Calculated properties

formula	symmetry	theory	remark	net magnetization [μ_B/atom]
TiFe<sub>4</sub>Ni<sub>15</sub>	P4/mmm, #123	r2SCAN	the magnetic order is undecided	1.08
Ti3O3N2	Cmcm	r2SCAN+rVV10	-	0.00
ordered ZnTe<sub>0.75</sub>Se<sub>0.25</sub>	R3m, #160	HSE06	-	0.00
MnVO<sub>4</sub>	Cmcm, #63	r2SCAN+U	-	0.00
ordered Hf<sub>0.125</sub>Zr<sub>0.875</sub>	Immm, #71	r2SCAN	-	0.00
Sr<sub>2</sub>OTe	P4/nmm, #129	r2SCAN+rVV10	-	0.00
NiTa<sub>2</sub>O<sub>6</sub>	P4<sub>2</sub>/mnm, #136	r2SCAN+U	-	0.00
ordered GeTe<sub>0.75</sub>Se<sub>0.25</sub>	R3m, #160	r2SCAN+rVV10	-	0.00
CaHgZn<sub>2</sub>O<sub>4</sub>	I-42m, #121	r2SCAN	-	0.00
Zr<sub>5</sub>Si<sub>3</sub>N	P6<sub>3</sub>/mcm, #193	r2SCAN	-	0.00
AgCd<sub>2</sub>AlSe<sub>4</sub>	I-42m, #121	HSE06	-	0.00
Pt<sub>2</sub>Se<sub>3</sub>	R-3m, #166	optB86b-vdW	-	0.00